DFT results

IrNiSi4 (R-3m, No. 166) was studied in SevenNet-l3i5 (machine-learned potential), where its elastic stiffness coefficient c44 equals 14.37 GPa, its Poisson's ratio (Voigt–Reuss–Hill average) equals 0.449, its speed of sound (longitudinal, polycrystalline) equals 4.821 km/s, its polycrystalline shear wave velocity equals 1.461 km/s and its Debye temperature from elastic constants equals 202.8 K.
A Bi-on-Si substitution (BiSi) (next to 6 Pt and 3 Zr) in Zr3Pt4Si4 (C2/m, No. 12) (1/12 substitution) was studied in PET-MAD-S 1.6 (machine-learned potential), where its substitution energy equals 3.0 eV.